First-principles data

Pb₂CaSnTe₄ in P2/m by PET-OMat-S (machine-learned potential) => shear modulus (Hill average) 20.19 GPa, Young's modulus (Hill average) 51.87 GPa, Poisson's ratio (Hill average) 0.284, longitudinal speed of sound in a polycrystal 3.196 km/s, transverse speed of sound in a polycrystal 1.754 km/s, elastic Debye temperature 179.2 K
ScBa₂TaO₆ in Amm2 by PET-OMAD-S (machine-learned potential) (remark: doubtful) => shear modulus (Hill average) 95.20 GPa, Young's modulus (Hill average) 235.7 GPa, Poisson's ratio (Hill average) 0.238, longitudinal speed of sound in a polycrystal 6.213 km/s, transverse speed of sound in a polycrystal 3.643 km/s, elastic Debye temperature 501.2 K
Ga2Al2PSbAs2 in Fmm2 by PET-OMat-S (machine-learned potential) => shear modulus (Hill average) 37.85 GPa, Young's modulus (Hill average) 94.22 GPa, highest zone-centre vibration of the computed cell 394.8 cm⁻¹, energy of mixing from Ga2Al2PAs3 and Ga2Al2PSb3 in the Fmm2 structure 8.349 meV/atom, Poisson's ratio (Hill average) 0.245, Vickers hardness (empirical estimate) 5.715 GPa
Ta3W2Ni in P4/mmm by SevenNet-l3i5 (machine-learned potential) => shear modulus (Hill average) 56.64 GPa, Young's modulus (Hill average) 157.6 GPa, elastic constant C11 295.6 GPa, elastic constant C12 212.6 GPa, elastic constant C13 215.3 GPa, elastic constant C33 287.1 GPa